## F5 Li2 Mn1 (space group C2/c, No. 15), neutral Mn vacancy, 32-atom cell
DFT-HSE06 results
calculated widest gap near the Fermi level: 2.711 eV
calculated gap between filled and empty levels: 2.711 eV
net spin moment of the cell: 3 μB
largest spin moment on one atom: 2.636 μB

## F5 N2 Sb1 (space group Immm, No. 71), substitutional C on the N site, 1 in 8
LC-ωPBE results
calculated widest gap near the Fermi level: 9.908 eV
calculated gap between filled and empty levels: 9.908 eV
net spin moment of the cell: 1 μB
largest spin moment on one atom: 0.315 μB